Calculated properties

| Crystal | System | Functional | Remark | BDE at 0 K [eV] |
|---|---|---|---|---|
| gas-phase dissociation nPrCOOH → CH2C(O)OH + C2H5 | parent molecule: butyric acid | CCSD(T)//ωB97X-D3(BJ) | not checked against measurements | 3.64 |